First-principles data

Ge3Bi3Sb2AsSe12, sheet / DFT (PBE) (remark: doubtful: the cell and its end members may not have kept one structure) / mixing enthalpy ΔH$_{mix}$ with respect to GeBiSbSe$_{4}$ and GeBiAsSe$_{4}$ in the same 2D structure: -2.924 meV atom⁻¹